Calculated properties

ordered Ga0.5Al0.5N (space group P4/mmm), uniaxially strained by -1.5% along [100] by N12 => elastic strain energy 3.144 meV per atom, σ_uniaxial (tensile > 0) -7.752 GPa
NbCo3Al2 (space group P4/mmm) by PET-OMat-S (machine-learned potential) => volume per atom 12.5 A^3/atom
ScAlN2 (space group P3m1), -1.5% uniaxial strain along [11-20] by evGW@r²SCAN => calculated direct band gap 5.093 eV
BaSrPdGa (space group R3m), at 2 GPa by r2SCAN => volume per atom 33.6 A^3/atom
VW (space group Fd-3m), with the lattice vectors of TaW by PET-OMAD-S (machine-learned potential) (remark: without LO-TO splitting) => ω_max(Γ) 232 cm⁻¹
ordered CdSe0.5Te0.5 (space group P3m1) by PBEsol (remark: doubtful: two programs disagree under PBEsol) => volume per atom 31.2 A^3/atom
V3Mn2Fe (space group P4/mmm) by MACE-MPA-0 (machine-learned potential) (remark: without LO-TO splitting) => ω_max(Γ) 303 cm⁻¹
LiSc2BiO6 (space group R3), at 8 GPa by r2SCAN => static relative permittivity 14.1